Calculated properties

formula  case  functional  remark  layer-averaged cation Bader charge (cation layer 1, numbered from the side with the higher vacuum level) [e]  layer-averaged cation Bader charge (cation layer 2, numbered from the side with the higher vacuum level) [e]  layer-averaged cation Bader charge (cation layer 3, numbered from the side with the higher vacuum level) [e]
vacuum-separated HfO2 (010) slab containing 3 cation planes and constructed from the non-centrosymmetric orthorhombic structure (space group Pca2_1)  polar axis c, bare  r2SCAN+rVV10  not checked against measurements; it may have no barrier to the lower form; only metastable  2.57  2.65  2.57